SrCoRuGe2 [I-4m2] / DFT-PBEsol / basal-plane ρλ 22.69 10⁻¹⁶ Ω m² / product of resistivity and electron mean free path along the c direction 12.07 10⁻¹⁶ Ω m² / polycrystalline Poisson's ratio ν (Hill average) 0.238 / speed of sound (longitudinal, polycrystalline) 4.808 km s⁻¹ / polycrystalline transverse sound velocity 2.820 km s⁻¹ / Θ$_{D}$ (elastic) 356.1 K
Fe$_{2}$As$_{2}$O$_{7}$ [C2/m] / DFT-PBEsol / density 4.726 g/cm3 / unit-cell edge length a 6.271 Å / lattice parameter β (conventional cell) 100.5 °